DFT results

[PBEsol] Rb2SeCl4I2 in I4/m: isotropic shear modulus μ (Hill approximation) = 2.70 GPa, modulus of elasticity (Hill average) = 7.46 GPa, C11 = 19.21 GPa, C12 = 6.92 GPa, C13 = 9.25 GPa
[GFN1-xTB (tight binding)] SnSi5 in P3m1: isotropic shear modulus μ (Hill approximation) = 35.61 GPa, modulus of elasticity (Hill average) = 92.45 GPa, C11 = 125.9 GPa, C12 = 51.24 GPa, C13 = 45.42 GPa, C33 = 152.3 GPa
[PET-OMat-S (machine-learned potential)] Ta5Rh in Cmmm: isotropic shear modulus μ (Hill approximation) = 58.49 GPa, modulus of elasticity (Hill average) = 160.1 GPa, ν (Hill average) = 0.368, longitudinal sound speed in the polycrystalline material = 4.194 km s⁻¹, isotropic aggregate VS = 1.914 km s⁻¹, elastic Debye temperature θD = 247.5 K
[PET-OMAD-S (machine-learned potential)] CuNb3 in Pm-3n: isotropic shear modulus μ (Hill approximation) = 44.89 GPa, modulus of elasticity (Hill average) = 122.7 GPa, C11 = 263.3 GPa, C12 = 97.20 GPa, C44 = 28.97 GPa, ν (Hill average) = 0.366
[MACE-MPA-0 (machine-learned potential)] Zn2CdCu3Te6 in P3m1: isotropic shear modulus μ (Hill approximation) = 13.07 GPa, modulus of elasticity (Hill average) = 35.57 GPa, C11 = 61.64 GPa, C12 = 34.84 GPa, C13 = 29.71 GPa, C33 = 72.68 GPa
[PET-MAD-S 1.6 (machine-learned potential)] AlVTa2N2 in P4/nmm: isotropic shear modulus μ (Hill approximation) = 119.8 GPa, modulus of elasticity (Hill average) = 308.7 GPa, C11 = 429.4 GPa, C12 = 227.7 GPa, C13 = 170.5 GPa, C33 = 273.1 GPa
[PET-MAD-S 1.6 (machine-learned potential)] Al4PAs3 in Pmm2: isotropic shear modulus μ (Hill approximation) = 41.85 GPa, modulus of elasticity (Hill average) = 104.8 GPa, ν (Hill average) = 0.252, Vickers hardness predicted by an empirical model = 6.320 GPa, longitudinal sound speed in the polycrystalline material = 6.108 km s⁻¹, isotropic aggregate VS = 3.517 km s⁻¹
[MACE-MPA-0 (machine-learned potential)] SrSnHgO2Cl2 in Cm: isotropic shear modulus μ (Hill approximation) = 14.41 GPa, modulus of elasticity (Hill average) = 37.71 GPa, ν (Hill average) = 0.308, longitudinal sound speed in the polycrystalline material = 3.105 km s⁻¹, isotropic aggregate VS = 1.635 km s⁻¹, elastic Debye temperature θD = 193.0 K
[PBEsol] TlAgSSe in I2_12_12_1: isotropic shear modulus μ (Hill approximation) = 13.57 GPa, modulus of elasticity (Hill average) = 37.48 GPa, ν (Hill average) = 0.381, longitudinal sound speed in the polycrystalline material = 3.267 km s⁻¹, isotropic aggregate VS = 1.431 km s⁻¹, elastic Debye temperature θD = 161.3 K
[SevenNet-l3i5 (machine-learned potential)] AgCuSr2F8 in Fmmm: isotropic shear modulus μ (Hill approximation) = 22.55 GPa, modulus of elasticity (Hill average) = 59.83 GPa, ω_max(Γ) of the simulation cell = 417.9 cm-1, alloy formation enthalpy from the I4/mcm parent compounds SrAgF4 and SrCuF4 = 8.628 meV atom⁻¹, ν (Hill average) = 0.326, longitudinal sound speed in the polycrystalline material = 4.422 km s⁻¹
[PET-MAD-S 1.6 (machine-learned potential)] In3Ga3N2P2As2 in P1: isotropic shear modulus μ (Hill approximation) = 44.03 GPa, modulus of elasticity (Hill average) = 112.3 GPa, ω_max(Γ) of the simulation cell = 535.6 cm-1, alloy formation enthalpy from the Cm parent compounds Ga3NPAs and In3NPAs = 57.71 meV atom⁻¹, ν (Hill average) = 0.276, Vickers hardness predicted by an empirical model = 6.648 GPa
[PBEsol] dolomite-type MgSrC2O6: isotropic shear modulus μ (Hill approximation) = 36.86 GPa, modulus of elasticity (Hill average) = 96.96 GPa, C11 = 190.7 GPa, C12 = 68.83 GPa, C13 = 57.84 GPa